Calculated properties

[r2SCAN] tetragonal Ni₃Sc₂ (space group I4/mmm, #139): magnetic moment per atom = 0.00 μ_B/atom
[r2SCAN+rVV10] monoclinic S₆TiZr (space group Pm, #6): magnetic moment per atom = 0.00 μ_B/atom
[r2SCAN] orthorhombic Ru₂Tc (space group Cmcm, #63): magnetic moment per atom = 0.00 μ_B/atom
[HSE06] orthorhombic Al₅Sb₃Te₃ (space group Pmm2, #25): magnetic moment per atom = 0.00 μ_B/atom